Calculated properties

[DFT-r2SCAN] hexagonal WC (P-6m2), WC-type, uniaxial compression along [10-10], other stress components relaxed (remark: past the first instability in r2SCAN): shortest W-C distance (among the unstrained crystal's neighbours, at the highest stress) = 2.09 Å, longest W-C distance (among the unstrained crystal's neighbours, at the highest stress) = 2.23 Å
[r²SCAN + T-matrix] diamond cubic Si (Fd-3m), Te on Si's site, neutral (remark: not checked against measurements; rough, as its electronic state depends on the k-points; sensitive to a small gap between the defect's levels): lowest resonant phonon-scattering frequency (sharp or broad, from the scattering phase shifts) = 2.2 THz
[r²SCAN on HSE06 geometries] theta-Al₂O₃ (C2/m), defect pair of a Hf-for-Al substitution and an O vacancy defect, charge 0, spin 1/2, on the Al site with 6 O at a mean 1.93 Å and the O site with 3 Al at a mean 1.79 Å, about Cs symmetry, nucleus: Al with 4 O at 1.74 to 1.80 Å, 5.07 Å from the atom with the most spin, mean of 2 alike (remark: the isotropic part lacks core polarization): isotropic ²⁷Al hyperfine coupling a = 15.0 MHz, axial ²⁷Al hyperfine coupling b (A∥ = a + 2b) = 1.07 MHz
[r²SCAN-D4//ωB97X-D3(BJ)] exchange reaction NbI₅(g) + TiCl₄(g) → NbClI₄(g) + TiCl₃I(g) (remark: not checked against measurements): transition-state enthalpy at 298 K (relative to the separated reactants, singlet path, step 2 of 2) = 11.0 kJ/mol
[rev-vdW-DF2] CH₃CH₂OH* → CH₂CH₂OH* + H* on EtCp-precovered Ir(111) (1.9 EtCp/nm²), surface cell area 1.61 nm²: C-H distance in the transition state (breaking bond) = 1.44 Å, magnitude of the transition state's imaginary frequency (rigid slab) = 807 cm-1, net Bader charge on the adsorbate in the transition state = 0.02 e, zero-point correction to the forward barrier = -0.11 eV
[r²SCAN ΔSCF on r²SCAN+rVV10 geometries] bare β-Si3N4(10-10), Cl atom (bonded to Si of the surface) of reacted HCl (split into Cl (on Si) and H (on N)), coverage 0.76 per nm² (remark: its lab check passed, but had no case like this; other products may be lower): core-level Cl 2p3/2 binding energy (from the vacuum level of the adsorbate-free surface, calibrated to one measured line) = 205.45 eV
[DFT-HSE06] monoclinic ZrO₂, Sn-for-Zr substitution, charge -1, spin 1/2, about C1 symmetry, nucleus: O with 3 Zr at 2.13 to 2.23 Å and 1 Sn at 2.34 Å, 2.34 Å from the atom with the most spin (remark: this charge is never the stable one): net p spin on the atom (in its PAW sphere) = 0.034 electrons
[rev-vdW-DF2] (101) surface of α-cristobalite SiO₂ with 4.9 Q³ silanols/nm², band of the Si-O stretch of O bonded to La and Si (the lower in wavenumber of 2 such; one mode per cell) at the reacting site after the step La-O-H* + Hf(NMe2)4 → La-O-Hf(NMe2)3* + HNMe2 (earlier: LaCp3 binds at O-H and loses Cp as CpH, then H2O replaces the grafted group's Cp with OH, releasing CpH (twice)), cell area 1.6 nm² (remark: not checked against measurements; other bonds also changed, which the equation doesn't show; the product may have lower forms): infrared intensity (per cell, field normal to the surface) = 8.5 km/mol
[DFT-r2SCAN] a-InGaO (In:Ga = 1:5), Ga atom (with a share of the trapped electrons; neighbours O at 1.90, 1.90 and 1.94 Å; nearest metal Ga at 2.66 Å; 1.47 Å from the defect) at an O vacancy (charge 0; the missing O was bonded to 1 In and 2 Ga; nearest metals Ga at 1.5 Å, Ga at 1.7 Å, In at 2.2 Å, Ga at 3.5 Å and Ga at 3.6 Å) (remark: such values missed their lab check; a learned potential made the glass): quadrupole coupling C_Q of ⁷¹Ga = -19.8 MHz, field-gradient asymmetry η = 0.59
[DFT-r2SCAN] a Ga vacancy near the interface of Al2SiO5 on GaN(0001), 1.5 Å into the GaN from interface 2, the N face, (000-1), of GaN against Al2SiO5, at a site bonded to 4 N, Fermi level at the VBM of GaN, against α-Ga (remark: one site in one model; not checked against measurements): formation energy (charge 0) = 6.85 eV, formation energy (charge -1) = 7.79 eV, formation energy (charge -2) = 9.31 eV
[r²SCAN ΔSCF on r²SCAN+rVV10 geometries] AlN(10-10) surface with every topmost Al capped by one NH₂ and every topmost N by one H, F atom (in F5W; bonded to W; accepting 2 H bonds from N; one of 4 alike) of reacted WF6 (split into F5H2NW (with NH2 from the slab, on N) and F (on Al)), surface concentration Γ = 1.08 nm⁻² (remark: its lab check passed, but had no case like this; other products may be lower): core-level F 1s binding energy (from the vacuum level of the adsorbate-free surface, calibrated to one measured line) = 689.23 eV
[harmonic transition-state theory on rev-vdW-DF2] reaction Ru(dmbd)(CO)3* → Ru(dmbd)(CO)2* + CO* on Al/Ru-terminated RuAl(110), dmbd: 2,3-dimethylbutadiene (remark: this method missed its lab check on barriers): log10 of the forward rate constant in s⁻¹ (200 °C) = 12.4, log10 of the forward rate constant in s⁻¹ (300 °C) = 12.5, log10 of the forward rate constant in s⁻¹ (400 °C) = 12.6, log10 of the backward rate constant in s⁻¹ (300 °C, per site at unit coverages) = -0.2, log10 of the reaction probability per collision from the gas (300 °C) = 0.0